Calculated properties

crystal; space group; system; theory; net spin magnetic moment per cell [μB]; highest spin magnetic moment among all atomic sites [μB]
triclinic KH4MnO2Cl3; #2; neutral He in an interstitial position, 44-atom cell; PBEsol; 20; 4.271
monoclinic CaFeSbO5; #15; neutral Fe vacancy, 32-atom cell; Hartree-Fock; 4; 4.430
tetragonal Rb5AgO2Te; #123; neutral antisite Te on the Ag sublattice, 36-atom cell; r2SCAN; 1; 0.254
tetragonal FrInO2; #122; neutral In vacancy, 32-atom cell; PBEsol; 3; 0.562